Simulation summary

La–vacancy complex in HfO2 with the vacancy on an adjacent fourfold site at Δμ(O) = −3 eV by r2SCAN (Freysoldt) (remark: Fermi level 2 eV below the conduction edge) → formation energy 3.98 eV
YAgPb [P-62m], (11-21) surface by PET-MAD, on structures that it relaxed and DFT didn't (remark: on the YPb side of (11−21), nearest to Pb and Y) → activation energy for dissociative chemisorption of N2(g) (ML potential energies and geometries) 0.67 eV
YMgI5 [P2/m, #10] by HSE06 → theoretical bandgap 2.39 eV
KAg2Cu3S3 [Cmcm, #63] by r²SCAN → ΔEf -0.41 eV/atom
Si: the Si(001) surface with 1 Cl, 1 Ge and 3 H added, structure 1fb5ae by r²SCAN → ΔE vs. initial structure -4.28 eV
BaLuCu4 [P6/mmm, #191] by r²SCAN → theoretical bandgap 0.00 eV
RaBaH4 [Pmc21, #26] by HSE06 → theoretical bandgap 3.68 eV
CaAg [Cmcm], (111) surface by r²SCAN → specific surface energy 0.64 J/m^2
Th2Ru2Al [C2/c, #15] by BEEF-vdW → theoretical bandgap 0.00 eV
LiLa2Rh3 (01-12) surface [R-3m, #166] by r²SCAN → specific surface energy 1.09 J/m^2
CuAlSeS [Pmc21, #26] by r2SCAN+rVV10 → cell volume per atom 19.7 Å^3/atom
BaAl2 [Fd-3m, #227] by r²SCAN → net magnetization 0.00 μB per atom
SnICl [Pnma, #62] by the study of doping limits (r2SCAN+rVV10, against HSE06's band edges) → n-type doping limit below the CBM 1.25 eV
SmPdCd [P-62m, #189], H in an interstitial position by r²SCAN (remark: 4f moments left out) → binding energy of a single interstitial H atom 0.37 eV, relaxation volume of one H interstitial 3.8 Å³, net cell magnetic moment change ΔM for one added H atom 0.00 Bohr magnetons
HO–Si(O)(O)–O–Si–NH2 dimers at +1% strain by PBE → sum of the strain and steric energies -0.09 eV per dimer
Li2PdCl6 [P-31m, #162] by vdW-DF-cx → crystallographic density Dx 3.12 g/cc, formation energy with respect to competing phases 112 meV/atom